We ran r²SCAN+rVV10 on La<sub>2</sub>O<sub>2</sub>Te(101) (I4/mmm) covered by ZnSe(110) (F-43m) and found that its W<sub>sep</sub> is 0.321 J/m², its shortest distance across the interface is 3.14 Å and its interface dipole barrier is 0.854 eV.
When Pm-3m Cu3Au(111) on P63/mmc Hf(0001) is calculated with r²SCAN+rVV10, the W<sub>sep</sub> is 3.84 J/m², the shortest distance across the interface is 2.62 Å and the contact potential difference (CPD) is 0.155 eV.
When Fm-3m LiI(100) on Cmcm CaSO4(010) is calculated with r²SCAN+rVV10, the W<sub>sep</sub> is 0.365 J/m², the shortest distance across the interface is 2.05 Å and the interface dipole barrier is 0.379 eV.
When TaSe<sub>3</sub>(10-2) (P2<sub>1</sub>/m) covered by Ta<sub>3</sub>B<sub>2</sub>(100) (P4/mbm) is calculated with r²SCAN+rVV10, the W<sub>sep</sub> is 2.00 J/m², the shortest distance across the interface is 2.07 Å and the contact potential difference (CPD) is -1.12 eV.
When Sr<sub>3</sub>P<sub>4</sub>(010) (Fdd2) covered by Cu<sub>3</sub>AsS<sub>4</sub>(010) (Pmn2<sub>1</sub>) is calculated with r²SCAN+rVV10, the W<sub>sep</sub> is 0.993 J/m², the shortest distance across the interface is 2.14 Å and the interface dipole barrier is 1.52 eV.
We ran r²SCAN+rVV10 on WSe<sub>2</sub>(0001) (P6<sub>3</sub>/mmc) covered by MgF<sub>2</sub>(101) (P4<sub>2</sub>/mnm) and found that its W<sub>sep</sub> is 0.284 J/m², its shortest distance across the interface is 3.07 Å and its interface dipole barrier is 0.260 eV.
When Cu<sub>2</sub>WS<sub>4</sub>(001) (I-42m) covered by CuAu<sub>3</sub>(100) (Pm-3m) is calculated with r²SCAN+rVV10 (remark: this method failed a lab check: work of separation), the W<sub>sep</sub> is 0.832 J/m².
We ran r²SCAN+rVV10 on Cu(111) (Fm-3m) covered by V<sub>5</sub>Si<sub>3</sub>(110) (I4/mcm), lattice match 3 and found that its W<sub>sep</sub> is 3.50 J/m², its shortest distance across the interface is 2.28 Å and its contact potential difference (CPD) is -0.653 eV.
We ran r²SCAN+rVV10 on GaAs(111)B (F-43m) covered by Rb<sub>2</sub>O(111) (Fm-3m) and found that its W<sub>sep</sub> is 1.31 J/m², its shortest distance across the interface is 1.79 Å and its interface dipole barrier is -3.42 eV.
We ran r²SCAN+rVV10 on HfTe<sub>3</sub>(001) (P2<sub>1</sub>/m) covered by Pd(111) (Fm-3m), lattice match 2 and found that its W<sub>sep</sub> is 1.71 J/m², its shortest distance across the interface is 2.61 Å and its contact potential difference (CPD) is 0.358 eV.
When Fm-3m Na2S(110) on Fm-3m BaS(100) is calculated with r²SCAN+rVV10, the W<sub>sep</sub> is 0.685 J/m², the shortest distance across the interface is 2.83 Å and the interface dipole barrier is 0.487 eV.
When BaSnO<sub>3</sub>(100) (Pm-3m) covered by PbClF(001) (P4/nmm) is calculated with r²SCAN+rVV10, the W<sub>sep</sub> is 0.681 J/m², the shortest distance across the interface is 2.64 Å and the interface dipole barrier is -0.326 eV.
We ran r²SCAN+rVV10 on I4/mcm AgAuF4(100) on Pm-3m SrTiO3(100) and found that its W<sub>sep</sub> is 0.961 J/m² and its shortest distance across the interface is 2.31 Å.
When MnPt(001) (P4/mmm) covered by CuTe(001) (Pmmn) is calculated with r²SCAN+rVV10, the W<sub>sep</sub> is 1.45 J/m², the shortest distance across the interface is 2.61 Å and the contact potential difference (CPD) is 0.235 eV.
We ran r²SCAN+rVV10 on CrCl<sub>3</sub>(0001) (R-3) covered by TiS<sub>2</sub>(0001) (P-3m1) and found that its W<sub>sep</sub> is 0.273 J/m², its shortest distance across the interface is 3.62 Å and its interface dipole barrier is 0.135 eV.
When P63/mmc Pt2B(10-10) on Fm-3m MgO(100) is calculated with r²SCAN+rVV10 (remark: this method failed a lab check: work of separation), the W<sub>sep</sub> is 1.14 J/m².
When InP(110) (F-43m) covered by LaLuO<sub>3</sub>(100) (Pnma) is calculated with r²SCAN+rVV10, the W<sub>sep</sub> is 1.37 J/m², the shortest distance across the interface is 2.13 Å and the interface dipole barrier is -1.17 eV.
When Cmce Bi2TeO6(010) on F-43m AlP(110), fit 2 is calculated with r²SCAN+rVV10, the W<sub>sep</sub> is 1.90 J/m², the shortest distance across the interface is 1.67 Å and the interface dipole barrier is -0.0793 eV.
When TaN(100) (Fm-3m) covered by Nb<sub>3</sub>B<sub>4</sub>(001) (Immm) is calculated with r²SCAN+rVV10, the W<sub>sep</sub> is 3.00 J/m², the shortest distance across the interface is 2.22 Å and the contact potential difference (CPD) is 0.769 eV.
We ran r²SCAN+rVV10 on HoMg(100) (Pm-3m) covered by Nb<sub>3</sub>Si<sub>2</sub>(111) (P4/mbm) and found that its W<sub>sep</sub> is 3.05 J/m², its shortest distance across the interface is 2.77 Å and its contact potential difference (CPD) is 1.33 eV.
We ran r²SCAN+rVV10 on P63/mmc Pm(0001) on Fm-3m Au(111) and found that its W<sub>sep</sub> is 3.20 J/m², its shortest distance across the interface is 2.75 Å and its contact potential difference (CPD) is -1.91 eV.
We ran r²SCAN+rVV10 on Pca21 HfO2(110) on Fm-3m Rb2SnCl6(110), fit 2 and found that its W<sub>sep</sub> is 0.415 J/m², its shortest distance across the interface is 2.78 Å and its interface dipole barrier is 0.0935 eV.
When CuRhO<sub>2</sub>(01-12) (R-3m) covered by CuScO<sub>2</sub>(10-10) (P6<sub>3</sub>/mmc) is calculated with r²SCAN+rVV10, the W<sub>sep</sub> is 1.47 J/m², the shortest distance across the interface is 2.04 Å and the interface dipole barrier is 0.105 eV.
We ran r²SCAN+rVV10 on NbP(103) (I4<sub>1</sub>md) covered by Sn(101) (I4<sub>1</sub>/amd), lattice match 4 and found that its W<sub>sep</sub> is 1.36 J/m², its shortest distance across the interface is 2.69 Å and its contact potential difference (CPD) is -0.896 eV.